Calculated properties

Compound & Space group & Theory & Calculated VBM–CBM gap [eV] \\
\hline
tetragonal WRhCu$_2$ & P4/mmm & LDA & 0.0 \\